Calculated properties

Ba2Sr4TiO8 in I4/mmm was studied in OFR2 (remark: doubtful: it includes the strain energy of another functional's geometry), where its energy relative to the composition-weighted average of Sr6TiO8 and Ba6TiO8 in their Fm-3m forms equals 29.85 meV atom⁻¹.